Computed values

| Compound | Space group | Case | Functional | Volume [Å³ per atom] |
|---|---|---|---|---|
| Na2Ag2TiSe4 | C222 | - | DFT-r2SCAN | 26.4 |
| monoclinic cadmium metaniobate | C2/m | - | CHGNet 0.3.0 (machine-learned potential) | 14.0 |
| tetragonal BaAuIn3 | I4mm | - | DFT-HSE06 | 28.0 |
| cubic Ba4PoTe3 | Pm-3m | - | DFT-HSE06 | 44.3 |
| rhombohedral In4NAs3 | R3m | biaxially strained by -1.6% in the (0001) plane | DFT-r2SCAN | 24.5 |
| rhombohedral CsRb2Na3Sb2 | R-3m | - | vdW-DF3-opt2 | 42.0 |
| orthorhombic NbIr5 | Cmmm | - | DFT-PBEsol | 14.5 |
| orthorhombic NbTaAl | Imma | - | DFT (LDA) | 17.0 |
| Pt3SSe2Te3 | P3m1 | +2% uniaxial strain along [1-100] | rVV10 | 23.7 |
| chalcopyrite zinc silicon nitride | - | - | DFT-r2SCAN | 10.2 |
| hexagonal ThTlInF6 | P-6 | biaxially strained by -1.5% in the (0001) plane | DFT-HSE06 | 17.5 |
| tetragonal ScAl2N3 | I-4m2 | - | WC | 11.7 |
| tetragonal Na2GeMoN4 | I-4 | +1.6% [001] uniaxial strain | r²SCAN+D3(BJ)-ATM | 14.0 |
| RbMgScCl6 | P312 | - | r²SCAN+rVV10 | 29.0 |
| rhombohedral CaIn2PbCl6 | R3 | - | DFT-PBEsol | 30.9 |
| orthorhombic SrCa2SSe2 | Immm | - | vdW-DF3-opt1 | 25.8 |